Computed values

crystal	symmetry	case	functional	remark	result
titanium trialuminide	-	(100) surface slab, with a thickness of about 10 Å	PBE	-	vacuum work function 4.33 eV
ordered Hf₀.₂₅Zr₀.₇₅(0001) slab	P6₃/mmc, #194	10.2 Å slab	PBEsol	-	D(E) averaged from about 0.2 eV below to about 0.2 eV above EF 1.459 states/eV per atom
Au₂Mn(110) slab	I4/mmm, #139	11.8 Å slab	PBE	-	vacuum work function 4.55 eV
Si₂CGe	R3m, #160	-	LDA	-	D(E) averaged from about 0.4 eV below to about 0.4 eV above EF 0.219 states/eV per atom
TaHf₂C₃(101̄0) slab	P3̄m1, #164	5.6 Å slab	r2SCAN	-	D(E) averaged from about 0.2 eV below to about 0.2 eV above EF 0.302 states/eV per atom
AlTlPAs(112̄0) slab	P3m1, #156	8.2 Å slab	PBEsol	-	γ_surf 0.54 J m-2
NbHf₂CN₂	P3m1, #156	neutral niobium monovacancy (V_Nb), supercell size: 24 atoms	r2SCAN	-	D(E) averaged from about 0.4 eV below to about 0.4 eV above EF 0.170 states/eV per atom
ordered HgSe₀.₂₅S₀.₇₅	P4̄3m, #215	-	PET-MAD-S 1.6 (machine-learned potential)	-	B0 52 GPa
SnZrTe₄	P2/m, #10	atomically thin sheet, 2L	PBE+D3(BJ)	-	vacuum work function 5.18 eV
GaSbTe₃	-	atomically thin sheet	LDA	-	D(E) averaged from about 0.4 eV below to about 0.4 eV above EF 0.309 states/eV per atom
Hg₂MgCdSTe₃	Pm, #6	-	r2SCAN+D4	-	average volume per atom 31.9 Å3/atom
Ir₃LaB₂	P6/mmm, #191	neutral lanthanum monovacancy (V_La), supercell size: 36 atoms	r2SCAN+rVV10	-	D(E) averaged from about 0.4 eV below to about 0.4 eV above EF 0.351 states/eV per atom
ordered In₀.₅Ga₀.₅Se	R3m, #160	-	HSE06	-	calculated band gap 1.14 eV
ordered GeS₀.₅Te₀.₅(010) slab	Cm, #8	10.1 Å slab	PBE	-	γ_surf 0.26 J m-2
AuAgSn2	P-3m1	(10-10) surface, 14.9 Å film	PBE	-	vacuum work function 4.20 eV
ditantalum pentoxide	Pmmn, #59	fluorine incorporated on the oxygen sublattice (F_O) (site 2 of 3), dopant: F, 10%	HSEsol	doubtful	total spin moment per cell 0.122 μ_B; largest local magnetic moment (spin contribution) 0.099 μ_B